- TaNbS4 [Pm]: r²SCAN+rVV10 bulk/shear modulus ratio 1.64, P-wave velocity VP 4.09 km/s, vt 2.37 km/s, average sound speed v_avg 2.63 km/s, ΘD 290 K, minimum lattice thermal conductivity κ_min 0.67 W/mK
- Sc2RhAl8 [No. 123]: r²SCAN (remark: metallic, and in good metals electrons carry most of the heat) bulk/shear modulus ratio 1.37, P-wave velocity VP 7.47 km/s, vt 4.54 km/s, average sound speed v_avg 5.02 km/s, ΘD 582 K, minimum lattice thermal conductivity κ_min 1.4 W/mK